Task: estimate the HSE06+D3 result for In2Al3GaSe6 in Cm.
Answer: E$_{mix}$ (ref. InGa$_{2}$Se$_{3}$ and InAl$_{2}$Se$_{3}$, both C2/m) -8.261 meV/atom